Calculated properties

ZrLiSiAs (space group P4/nmm)
functional: r2SCAN
D(E) averaged from about 0.2 eV below to about 0.2 eV above E_F: 0.172 states/eV per atom